First-principles data

PBEsol predicts that substitutional Zr on the Cr site (Zr_Cr) in cubic Laves phase Cr₂Ti (1 of 16 replaced) has a N(E) within ~0.4 eV of EF of 0.784 states/eV per atom.

r2SCAN predicts that a neutral Fe-on-Ni antisite (Fe_Ni) in NiPd₂CoFe₄ [P4/mmm] (32 atoms per supercell) has a N(E) within ~0.4 eV of EF of 0.743 states/eV per atom, a spin polarization near the Fermi level of -66.69 %, a net μ_spin per cell of 62.9 μB and a maximum spin magnetic moment on a single atom of 3.133 μB.

r2SCAN gives CoMn₃Se₄ [P-43m] (remark: not the ground state) a N(E) within ~0.4 eV of EF of 0.832 states/eV per atom, a spin polarization near the Fermi level of -15.71 % and a maximum spin magnetic moment on a single atom of 4.035 μB.

r2SCAN+SOC gives substitutional Bi on the Ti site (Bi_Ti) in B11 AuTi [P4/nmm] (1 of 16 replaced) a N(E) within ~0.4 eV of EF of 0.542 states/eV per atom.

PBEsol predicts that substitutional Se on the S site (Se_S) in B1 ScS (doped with 6.25% selenium) has a N(E) within ~0.4 eV of EF of 0.531 states/eV per atom.

vdW-DF3-opt2 predicts that Ba4PtPdBr2 [P2/m] has a N(E) within ~0.4 eV of EF of 0.533 states/eV per atom.

PBEsol predicts that substitutional K on the Ca site (K_Ca) in FeCaSrBaO₆ [F-43m] (1 of 4 replaced) has a N(E) within ~0.4 eV of EF of 0.487 states/eV per atom, a spin polarization near the Fermi level of -6.62 %, a net μ_spin per cell of 13 μB and a maximum spin magnetic moment on a single atom of 2.235 μB.

HSEsol gives CuAg₅ [P4/mmm] a N(E) within ~0.4 eV of EF of 0.232 states/eV per atom.

r2SCAN gives a neutral missing La atom (V_La) (12-fold site) in Ga₂Ni₃La₂ [P2₁/m] (28 atoms per supercell) a N(E) within ~0.4 eV of EF of 0.616 states/eV per atom.

optB88-vdW gives Zn₇Pd₂Zr₃ [C2/m] a N(E) within ~0.4 eV of EF of 0.834 states/eV per atom.

r2SCAN+D3(BJ)-ATM gives substitutional Cl on the S site (Cl_S) in Bi₂Cu₂LaS₂O₄ [C2/m] (1 of 8 replaced) a N(E) within ~0.4 eV of EF of 0.275 states/eV per atom.

BEEF-vdW gives TaW7 [Pm-3] a N(E) within ~0.4 eV of EF of 0.571 states/eV per atom.

HSEsol gives the neutral H interstitial (Hᵢ) in NbTaN [P-3m1] (24 atoms per supercell) a N(E) within ~0.4 eV of EF of 0.348 states/eV per atom.

PBEsol gives substitutional Li on the Ag site (Li_Ag) (next to 4 Ag and 12 Au) in Ag₃Au₈Sr [Cm] (doped with 16.7% lithium) a N(E) within ~0.4 eV of EF of 0.266 states/eV per atom.

PBEsol gives a neutral missing S atom (V_S) (next to 2 Mo and 1 Ti) in a sheet of ReMoTiS₆ (27 atoms per supercell) a N(E) within ~0.4 eV of EF of 0.289 states/eV per atom.

PBEsol predicts that a neutral Ba-on-Ga antisite (Ba_Ga) (11-fold site) in Ga₆Ni₄Ba [P-6m2] (33 atoms per supercell) has a N(E) within ~0.4 eV of EF of 0.430 states/eV per atom.

PBEsol gives substitutional Pt on the Ir site (Pt_Ir) in IrMo₃ [Pm-3n] (1 of 8 replaced) a N(E) within ~0.4 eV of EF of 1.067 states/eV per atom.

AM05 gives La2BiO2 [I4/mmm] a N(E) within ~0.4 eV of EF of 0.174 states/eV per atom.

r2SCAN predicts that substitutional Ni on the Pt site (Ni_Pt) (next to 1 Mg and 11 Pt) in Pt₈Mg [I4/mmm] (1 of 24 replaced) has a N(E) within ~0.4 eV of EF of 0.983 states/eV per atom.

PBEsol predicts that Ni₅PdFe₄Mn₂ [P2/m] has a N(E) within ~0.4 eV of EF of 1.117 states/eV per atom, a spin polarization near the Fermi level of 8.75 % and a maximum spin magnetic moment on a single atom of 2.634 μB.

LDA predicts that substitutional Ti on the Pt site (Ti_Pt) in NiAs-type SnPt (1 of 16 replaced) has a N(E) within ~0.4 eV of EF of 0.438 states/eV per atom.

r2SCAN+D3(BJ) predicts that substitutional In on the Ge site (In_Ge) (site 4 of 4) in Ge₄C [P-1] (1 of 24 replaced) has a N(E) within ~0.4 eV of EF of 0.080 states/eV per atom.

r2SCAN predicts that AgAu₃CaSr [C2] has a N(E) within ~0.4 eV of EF of 0.335 states/eV per atom.

r2SCAN gives substitutional Si on the Ge site (Si_Ge) (next to 3 Pd) in CuPdLa₂Ge₂ [P-6m2] (doped with 25% silicon) a N(E) within ~0.4 eV of EF of 0.552 states/eV per atom.